amorphous InGaZnO4 with 6.9 OH per nm², band of the O-H stretch of weakly hydrogen-bonded OH bonded to Ga (one mode per cell) at the reacting site before the step O-H* + SiH3(NiPr2) → O-SiH3* + HNiPr2, 1.2 nm² cell; r2SCAN+rVV10 (remark: such values missed their lab check in r2SCAN+rVV10; one small patch, and a learned potential made the glass; rough for a hydrogen-bonded group); anharmonic wavenumber ν̃_anh (Morse approximation) 3491 cm^-1